Simulation summary

[HSE06 hybrid DFT] ZrO2:Y,Ce (P21/c monoclinic), Y on 12.5% and Ce on 6.25% of cation sites, compensating vacancies on 3.12% of O sites, stress-free, one quasi-random Zr26Y4Ce2O62 cell: mean static permittivity (at fixed strain) = 19.7, lowest principal static permittivity (at fixed strain) = 17.7, middle principal static permittivity (at fixed strain) = 19.8, highest principal static permittivity (at fixed strain) = 21.5
[HSE06 hybrid DFT] monoclinic InGaZnO4 (IGZO) (#10), interstitial H adjacent to interstitial F, with its cations ordered, net spin 2 μB at charge +2 and 1 μB at charge +1 (remark: the same atoms are lower as another defect; from an extrapolated curve; such values missed their lab check): relaxation energy (charge +2, from the geometry of charge +1) = 1.04 eV, Huang Rhys factor (charge +2, from the geometry of charge +1) = 33
[ωB97M-V//ωB97X-D3(BJ)] gas-phase dissociation n-C3F7OCH3⁺ (in loosely held pieces) → n-C3F7⁺ + OCH3, parent molecule: heptafluoropropyl methyl ether (remark: not checked against measurements): dissociation energy at 0 K = 2.33 eV
[r2SCAN+rVV10] Si(100)(2×1)-Cl, one Cl atop each dimer atom, etch step (*Ge)2SiCl2 + Cl2(g) → (*Ge)SiCl3 + *GeCl (Cl2 breaking the Si-Ge back bond; once the site has reacted with 1 Cl2; Ge in place of two of the site's Si neighbours), 1.18 nm² cell (remark: includes the strain of a crowded layer): zero-point correction to the activation barrier (from the adsorbed state) = 0.00 eV, zero-point correction to the transition-state energy (relative to the separated reactants) = 0.01 eV, zero-point correction to the adsorption energy before reaction = 0.01 eV, zero-point correction to the reaction energy (from the separated reactants to the product) = 0.04 eV
[optB88-vdW//rev-vdW-DF2] Al(N(CH3)2)2(acac) adsorbed on Al-terminated RuAl(100), acac: acetylacetonate (remark: the same calculation in rev-vdW-DF2 missed its lab check on binding energies): harmonic free energy of adsorption at 10 Pa (200 °C) = -1.88 eV, harmonic free energy of adsorption at 10 Pa (300 °C) = -1.51 eV, harmonic free energy of adsorption at 10 Pa (400 °C) = -1.16 eV
[HSE06 ΔSCF on r2SCAN+rVV10 geometries] clean α-Al2O3(0001) surface, C atom (in C4H12NSi; bonded to 3 H and Si; C-Si 1.86 Å) of the adsorbed product of the step SiMe2(NMe2)2 → SiMe2(NMe2)* + NMe2*, coverage 0.73 per nm² (remark: its lab check passed, but had no case like this; the product may have lower forms): core-level C 1s binding energy (from the vacuum level of the adsorbate-free surface, calibrated to one measured line) = 289.09 eV
[ωB97M-V//r2SCAN+rVV10 with a CCSD(T) cluster correction] low-cristobalite SiO2(101) with 4.9 single silanol groups per square nanometre, reaction O-SiH3* + N2H4 → O-SiH2(NHNH2)* + H2 (co-reactant's ligand exchange; following O-H* + SiH3(NiPr2) → O-SiH3* + HNiPr2; the grafted Si is bonded to one O of the surface), 1.63 nm² cell (remark: not checked against measurements): adsorption energy before reaction (negative if bound) = -0.86 eV, reaction energy (from the separated reactants to the separated products) = -0.84 eV, reaction energy (from the separated reactants to the adsorbed products, before desorption) = -0.91 eV, desorption energy of the gaseous product = 0.07 eV
[LAK] tetragonal Nb5Ge3, r2SCAN structure: mean Fermi velocity = 3.57 ×10⁵ m/s
[HSE06 ΔSCF on r2SCAN+rVV10 geometries] pristine GaN(10-10), O atom (in Cl2MoO2; bonded to Mo) of reacted MoO2Cl2 (split into ClMoO2 (on Ga and N) and Cl (on Ga)), coverage 1.01 per nm² (remark: its lab check passed, but had no case like this; other products may be lower; less sure, as electrons probably drifted into a level that the hole pulls down): core-level O 1s binding energy (from the vacuum level of the adsorbate-free surface, calibrated to one measured line) = 536.16 eV
[r2SCAN+rVV10] amorphous TiO2 surface with an OH density of 4.1 nm⁻², reaction [C2H3O2]* + Ru(tmm)(CO)3 → [C2H3O2]Ru(tmm)(CO)2* + CO (Ru(tmm)(CO)3 = tricarbonyl(trimethylenemethane)ruthenium) at a full inhibitor layer of acetic acid (bound by AcOH + OH* → C2H3O2* + H2O; 4.1 per nm²), less one molecule per cell,, 1.46 nm² cell (remark: not checked against measurements; an unconfirmed saddle; one patch of a glass that a learned potential made): transition-state energy (relative to the separated reactants) = 1.23 eV, activation barrier (from the adsorbed state) = 2.02 eV
[HSE06 (partly with r2SCAN force constants) + T-matrix and Boltzmann transport] beta-Ga2O3 (C2/m), vacancy on Ga's site, octahedral Ga site, charge -3, no free-carrier scattering, 1e20 defects/cm³ (remark: the same calculation in r2SCAN missed its lab check on dopants that give free carriers; the defect's scattering is probably a little low; a lower structure may have been missed; this charge state may not be the stable one): mean phonon-defect scattering rate (1.5 THz) = 5.9 ns⁻¹, mean phonon-defect scattering rate (2 THz) = 25 ns⁻¹, mean phonon-defect scattering rate (3 THz) = 120 ns⁻¹, mean phonon-defect scattering rate (4 THz) = 130 ns⁻¹, mean phonon-defect scattering rate (6 THz) = 150 ns⁻¹
[harmonic transition-state theory on RPBE//rev-vdW-DF2] surface reaction SiClI2(ads) → SiI2(ads) + Cl(ads) on C49-TiSi2(021) with Si termination (lattice parameters a < c < b) (remark: the surface itself rearranges; an adsorbate has partly split; the barrier may be far too high, as the path may not begin at the reactant's lowest pose): log10 of the forward rate constant in s⁻¹ (200 °C) = 8.6, log10 of the forward rate constant in s⁻¹ (300 °C) = 9.3, log10 of the forward rate constant in s⁻¹ (400 °C) = 9.8
[HSE06 hybrid DFT] ferroelectric orthorhombic hafnium oxide, substitutional Ti on the Hf site adjacent to substitutional F on the O site, in its lowest form at each charge (remark: not checked against measurements): change in formation energy at a hydrostatic volume change of -1.5% (charge +1, Fermi level at the valence band top) = -84 meV, change in formation energy at a hydrostatic volume change of +1.5% (charge +1, Fermi level at the valence band top) = 61 meV, change in formation energy at -2% biaxial strain in the (001) plane (charge +1, Fermi level at the valence band top) = -160 meV, change in formation energy at +2% biaxial strain in the (001) plane (charge +1, Fermi level at the valence band top) = 32 meV, change in formation energy at -1% strain under uniaxial stress along [100] (charge +1, Fermi level at the valence band top) = 13 meV, change in formation energy at +1% strain under uniaxial stress along [100] (charge +1, Fermi level at the valence band top) = -25 meV
[harmonic transition-state theory on rev-vdW-DF2] reaction Rh(cod)(Cp)* + H* → Rh(cod)* + CpH* on Rh(211), cod: 1,5-cyclooctadiene (remark: this method missed its lab check on barriers; the saddle is only one stage's, and another may be higher; a lower path, on which other bonds change too, may exist; DFT didn't follow the whole path): log10 of the forward rate constant in s⁻¹ (200 °C, per site at unit coverages) = 2.0, log10 of the forward rate constant in s⁻¹ (300 °C, per site at unit coverages) = 4.0, log10 of the forward rate constant in s⁻¹ (400 °C, per site at unit coverages) = 5.3, log10 of the backward rate constant in s⁻¹ (300 °C, per site at unit coverages) = -6.8
[LAK on r2SCAN geometries] In-Ga-Zn oxide (amorphous, 3:1:2 metal atomic ratio), O atom (bonded to 3 In at 2.09 to 2.15 Å), defect-free, quenched sample 6 (remark: such values missed their lab check; a learned potential made the glass): quadrupole coupling C_Q of ¹⁷O = 4.95 MHz
[ωB97M-V/SMD//B3LYP-D4 with no outer waters] the aqueous conversion of [Co(C2H8N2)2(H2O)2]²⁺ (octahedral, quartet, ligand bound by 4 amine N) to [Co(C2H8N2)2(H2O)2]²⁺ (octahedral, doublet, ligand bound by 4 amine N), ligand, in any protonation state: ethylenediamine (remark: not checked against measurements): standard Gibbs energy change at 25 °C = 13.6 kJ/mol